r2SCAN+rVV10 gives a tungsten atom occupying a titanium lattice site (W_Ti) in Ti2VAu [P4_2/mmc] (1 out of 16) a N(E) within ~0.4 eV of EF of 0.988 states/eV per atom. HSE06 predicts that a cadmium atom occupying an indium lattice site (CdIn) in In2GaAs2Sb [I-4m2] (1 out of 10) (remark: doubtful: it includes the strain energy of another functional's geometry) has an energy of substitution of 0.78 eV. HSE06 predicts that a neutral tungsten monovacancy (VW) (site 2 of 2) in hP16-WB3 [P6_3/mmc] (48-atom host supercell, B-rich regime) (remark: doubtful: it includes the strain energy of another functional's geometry) has an E_f of 4.33 eV. HSE06 predicts that a (100)-oriented film of BaZnAl3 (t ≈ 13 Å, outermost Zn atoms replaced with Cd) has a vacuum work function of 3.61 eV. PBEsol predicts that Pt2CuZn [P4/mmm] has a N(E) within ~0.4 eV of EF of 0.582 states/eV per atom. r2SCAN-L predicts that a neutral aluminum monovacancy (VAl) (site 1 of 6) in NiCu3Al6 [P3m1] (30 atoms/cell) has a N(E) within ~0.4 eV of EF of 0.199 states/eV per atom. PET-OMat-S (machine-learned potential) predicts that Sc3Ir2NiSn3 [P-62m] has a polycrystalline shear modulus in the Voigt-Reuss-Hill approximation of 63.58 GPa, a Young's modulus (Voigt–Reuss–Hill average) of 161.9 GPa, an elastic stiffness constant C11 of 212.9 GPa, an elastic stiffness constant C12 of 85.04 GPa, an elastic stiffness constant C13 of 84.51 GPa and an elastic stiffness constant C33 of 150.3 GPa. r2SCAN predicts that Ag4Cu [Pmmm] has a cell volume per atom of 16.2 A^3/atom. PBEsol gives the (001) surface of Sr2AlO4 [I4/mmm] (18.7 Å film) a surface energy per unit area of 0.64 J m-2. PBEsol predicts that the (110) surface of V2Rh3 [Immm] (4.3 Å film) has a vacuum work function of 4.81 eV. r2SCAN gives MnCo6P4 [P-6m2] a N(E) within ~0.4 eV of EF of 0.486 states/eV per atom, a spin polarization P close to the Fermi level of -26.87 % and a maximum local spin moment of 3.972 Bohr magnetons. optPBE-vdW predicts that the (010) surface of In3Ga2PAs4 [Cm] (8.3 Å film) has a valence band maximum below the vacuum level of 5.16 eV.